HSE06 hybrid DFT gives the complex formed by interstitial F and substitutional Nb on the Hf site in m-HfO2 (charge -1, spin 1/2, about C1 symmetry, nucleus: Hf with 7 O at 2.04 to 2.26 Å, 3.44 Å from the atom with the most spin) a N↑ − N↓ in the atom's Voronoi cell of 0.004 electrons and a d-orbital spin population in the atom's PAW sphere of 0.003 electrons. HSE06 hybrid DFT predicts that the complex formed by substitutional Ti on the Hf site and substitutional Ga on the Hf site in ordered Hf0.5Zr0.5O2 [Pc] (polar orthorhombic phase, Hf and Zr in alternate (001) planes, charge 0, spin 1/2, about C1 symmetry, nucleus: Ti with 7 O at 1.85 to 2.38 Å, part of the defect, 1.85 Å from the atom with the most spin) (remark: a lower, rearranged state exists) has a N↑ − N↓ in the atom's Voronoi cell of -0.036 electrons, a site-projected net spin of s character (PAW sphere) of -0.002 electrons, a l = 1 component of the spin population in the atom's PAW sphere of -0.004 electrons and a d-orbital spin population in the atom's PAW sphere of -0.034 electrons. r²SCAN on HSE06 geometries gives substitutional Nb on the Si site in 4H-SiC [P63mc] (4H polytype, charge 0, spin 1/2, on the quasi-cubic site of Si, about C1 symmetry, nucleus: Si with 4 C at 1.85 to 1.89 Å, 3.11 Å from the atom with the most spin) (remark: not fully relaxed) a N↑ − N↓ in the atom's Voronoi cell of 0.014 electrons. PBEsol on HSE06 geometries gives In on Si's site next to Pt on Si's site in diamond cubic Si [Fd-3m] (charge 0, spin 1/2, about Cs symmetry, nucleus: In with 3 Si at 2.54 to 2.55 Å and 1 Pt at 2.63 Å, part of the defect, 3.95 Å from the atom with the most spin) a N↑ − N↓ in the atom's Voronoi cell of 0.016 electrons.